Computed values

Task: estimate the r2SCAN meta-GGA result for Ti2CrTc3 (Cmmm).
Answer: largest atomic moment 0.52 μB, magnetisation 0.02 T and size of the spin polarisation at Fermi level 14 %

Task: estimate the r2SCANh result for FeIn2GaO6 (#146).
Answer: largest atomic moment 3.98 μB, magnetisation 0.00 T and lead of parallel spins over the best other order -4 meV per magnetic atom

Q: What does r2SCAN meta-GGA give for AgCu6O8 (Pmn21) (remark: the magnetic order is undecided)?
A: The largest atomic moment is 0.57 μB, the magnetisation is 0.00 T and the size of the spin polarisation at Fermi level is 0.00 %.

Task: estimate the r2SCAN meta-GGA result for Re2FeNi12Rh8B6 (#225).
Answer: largest atomic moment 3.38 μB, magnetisation 0.32 T, size of the spin polarisation at Fermi level 67 % and lead of parallel spins over the best other order 19 meV per magnetic atom

Q: What does r2SCANh give for Ag16Cd7PdGe8S32 (#1)?
A: The largest atomic moment is 0.88 μB and the magnetisation is 0.02 T.

Q: What does r2SCAN+rVV10 give for ZnNiP2S6 (#4)?
A: The largest atomic moment is 1.42 μB, the magnetisation is 0.00 T and the lead of parallel spins over the best other order is -2 meV per magnetic atom.

Q: What does r2SCANh give for CrRhO3 (R-3)?
A: The largest atomic moment is 2.40 μB, the magnetisation is 0.00 T and the lead of parallel spins over the best other order is -20 meV per magnetic atom.

In experiments on Co3Pt (hexagonal, P63/mmc), the saturation magnetisation is 1.38 T (298 K).
Q: What does r2SCAN meta-GGA give for Co3Pt (#11)?
A: The largest atomic moment is 2.02 μB, the magnetisation is 1.43 T, the size of the spin polarisation at Fermi level is 67 % and the lead of parallel spins over the best other order is 33 meV per magnetic atom.